r2SCAN+rVV10 gives rhombohedral K₈I₃BrCl₄ (R3̄m) a nearest neighbours (K–Cl) of 3.15 Å, a nearest neighbours (K–Br) of 3.34 Å and a nearest neighbours (K–I) of 3.42 Å.
r2SCAN meta-GGA predicts that Cr6GaSi (Pm-3) has an electrons per atom (filled shells, Cr 3d) of 5.2, a band centre from the Fermi level (filled shells, Cr 3d) of -2.35 eV, an electrons per atom (filled shells, Ga 4s) of 1.1, a band centre from the Fermi level (filled shells, Ga 4s) of -7.89 eV, an electrons per atom (filled shells, Ga 4p) of 2.6 and a band centre from the Fermi level (filled shells, Ga 4p) of -3.49 eV.
r2SCAN+rVV10 gives orthorhombic Nb₂NiTe₅ (Cmcm) an absorption of a small sphere in water (400 to 700 nm) of 14 μm²/μm³ and an absorption of a small sphere in water (700 to 1350 nm) of 4.3 μm²/μm³.
GW (G₀W₀@r2SCAN) gives hexagonal BaAgAs (P6₃/mmc) a quasiparticle weight at valence top of 0.73 and a quasiparticle weight at conduction bottom of 0.74.